DFT results

## Ta<sub>2</sub>MoIr [P4/mmm], on the lattice of Ta2MoCo
r²SCAN results
remark: doubtful: differences from other cells or methods may come from unequal k-meshes, smearings or other settings; without LO-TO splitting
highest-frequency Γ mode without LO–TO splitting: 264 cm-1

## TiZn<sub>2</sub>Ge [C2/m]
optB86b-vdW results
computed band gap: 0.0 eV

## Ga<sub>3</sub>AsSb<sub>2</sub> [P6<sub>3</sub>mc]
r²SCAN results
formation energy from the elements: -0.3 eV/atom

## Ag<sub>2</sub>ZnSiS<sub>4</sub> [I-4]
PET-OMat-S (machine-learned potential) results
second-order elastic constant C<sub>44</sub>: 24.80 GPa
ν<sub>VRH</sub>: 0.348
longitudinal acoustic velocity (polycrystalline average): 4.568 km s⁻¹
isotropic aggregate V<sub>S</sub>: 2.204 km s⁻¹
Debye temperature derived from elastic moduli: 266.1 K

## rock-salt SrO [Fm-3m]
sX-LDA results
remark: doubtful: the cell isn't fully relaxed
computed minimum direct energy gap: 4.546 eV
experiment: smallest direct gap 5.79 eV (NaCl structure, 2 K, at X)

## Lu2PdAg [P4/mmm]
MACE-MPA-0 (machine-learned potential) results
remark: without LO-TO splitting
highest-frequency Γ mode without LO–TO splitting: 93 cm-1

## BaNiSnGe<sub>2</sub> [I4mm]
r²SCAN results
computed band gap: 0.0 eV

## Ba<sub>2</sub>LaSbO<sub>6</sub> [Fm-3m]
PBEsol results
V/N: 16 Å³ per atom